Formula & Space group & Case & Functional & Remark & net spin moment [Bohr magnetons per atom] & lab value \\
\hline
ScBi2FeO6 & R3 & +1.5% uniaxial strain along [0001] & HSEsol & not the ground state & 0.5 & - \\
GdOs2C2 & Fddd & - & PBE+U & - & 1.5 & - \\
half-Heusler ErNiBi & - & - & DFT-LDA & - & 1.0 & - \\
FeNbSe4 & P-6m2 & +1.5% uniaxial deformation along [11-20] & DFT-LDA & - & 0.2 & - \\
AuCoSnF7 & Cmcm & - & r²SCAN & - & 0.0 & - \\
TlMnF3 & Pm-3m & on the lattice of KMnF3 & PBEsol0 & - & 1.0 & - \\
VW2MoS8 & P3m1 & at 1 GPa & DFT-LDA & - & 0.0 & - \\
MoFeCo2P2 & P-62m & +3% uniaxial deformation along [0001] & r²SCAN & - & 0.6 & - \\
Ni2MnGa & Fm-3m & - & WC & - & 1.0 & saturation moment per atom 1.04 μB (L21, spontaneous magnetisation at 4.2 or 5 K) \\
MnVAsP & P3m1 & - & rSCAN & doubtful & 0.5 & - \\
Ca2NiMoO6 & Fm-3m & - & GGA-PBEsol & - & 0.2 & - \\
Ba4FeNiO8 & Pc & +2.25% biaxial strain in the (001) plane, other dimensions held & HSEsol & - & 0.4 & - \\